Simulation summary

Q: What does DFT (r2SCAN) give for the point defect V_Pt[0] in PtAg7 (space group Fm-3m) (32-atom supercell)?
A: The mean outward displacement of first-shell atoms from the defect site is -0.019 Å and the largest host-atom relaxation distance is 0.019 Å.

Task: estimate the DFT (r2SCAN) result for the point defect v_V[0] (site 1 of 5) in V11Mo (space group Immm) (24-atom supercell).
Answer: mean outward displacement of first-shell atoms from the defect site -0.101 Å and largest host-atom relaxation distance 0.128 Å

Q: What does DFT-PBEsol give for the point defect Ir_Co[0] (site 3 of 5) in IrCo14Pt (space group P4/mmm) (32-atom supercell)?
A: The mean outward displacement of first-shell atoms from the defect site is 0.034 Å and the largest host-atom relaxation distance is 0.058 Å.

Task: estimate the DFT (r2SCAN) result for the point defect V_Rh[0] (next to 3 Ga and 5 Sc) in Sc2Rh3Ga (space group P-3m1) (36-atom supercell).
Answer: mean outward displacement of first-shell atoms from the defect site -0.068 Å and largest host-atom relaxation distance 0.206 Å

Q: What does DFT (r2SCAN) give for a neutral Sn vacancy in SnSiGe2 (space group P-4m2) (32-atom cell)?
A: The mean outward displacement of first-shell atoms from the defect site is -0.497 Å and the largest host-atom relaxation distance is 0.595 Å.

Task: estimate the DFT (r2SCAN) result for the point defect V_Te[0] (site 2 of 4) in Cd2Hg5Te7 (space group I-4m2) (28-atom supercell).
Answer: mean outward displacement of first-shell atoms from the defect site -0.204 Å and largest host-atom relaxation distance 2.037 Å

Q: What does DFT (r2SCAN) give for the point defect V_Hf[0] (4-fold site) in ScHf2NbO8 (space group I-4) (24-atom supercell)?
A: The mean outward displacement of first-shell atoms from the defect site is 0.105 Å and the largest host-atom relaxation distance is 0.192 Å.

Q: What does DFT (r2SCAN) give for the point defect V_Cd[0] (site 1 of 2) in ordered Cd0.75Zn0.25S (space group Amm2) (32-atom supercell)?
A: The mean outward displacement of first-shell atoms from the defect site is -0.070 Å and the largest host-atom relaxation distance is 0.262 Å.

Task: estimate the DFT (r2SCAN) result for a neutral Hf vacancy in Hf4CuGa (space group P4/mcc) (24-atom cell).
Answer: mean outward displacement of first-shell atoms from the defect site -0.071 Å and largest host-atom relaxation distance 1.110 Å

Q: What does DFT (r2SCAN) give for the point defect V_Pd[0] in Sc4PdGa3 (space group Pmm2) (32-atom supercell)?
A: The mean outward displacement of first-shell atoms from the defect site is 0.003 Å and the largest host-atom relaxation distance is 0.073 Å.

Task: estimate the DFT-PBEsol result for a neutral O vacancy (site 2 of 3) in ZrTi2O6 (space group C2) (36-atom cell).
Answer: mean outward displacement of first-shell atoms from the defect site -0.149 Å and largest host-atom relaxation distance 0.607 Å

Task: estimate the DFT (r2SCAN) result for the point defect V_Pb[0] in Pb2Ti4O9F2 (space group C2/m) (34-atom supercell).
Answer: mean outward displacement of first-shell atoms from the defect site 0.221 Å and largest host-atom relaxation distance 0.612 Å

Q: What does DFT-PBEsol give for the point defect V_Se[0] (next to 1 Cd and 3 Zn) in CdZn4Se2Te3 (space group Cm) (30-atom supercell)?
A: The mean outward displacement of first-shell atoms from the defect site is -0.087 Å and the largest host-atom relaxation distance is 0.950 Å.

Q: What does DFT (r2SCAN) give for a neutral Sb antisite on the Lu site in ClLuO₄Sb₂ (space group P4/mmm) (32-atom supercell)?
A: The mean outward displacement of first-shell atoms from the defect site is 0.062 Å and the largest host-atom relaxation distance is 0.063 Å.

Q: What does DFT (r2SCAN) give for a neutral Al-on-As antisite (next to 2 Al and 2 In) in In2AlAsSb2 (space group Pm) (24-atom cell)?
A: The mean outward displacement of first-shell atoms from the defect site is 0.007 Å and the largest host-atom relaxation distance is 0.147 Å.

Task: estimate the DFT (r2SCAN) result for the point defect V_Sr[0] (5-fold site) in Sr3OsO6 (space group P-1) (30-atom supercell).
Answer: mean outward displacement of first-shell atoms from the defect site 0.096 Å and largest host-atom relaxation distance 1.365 Å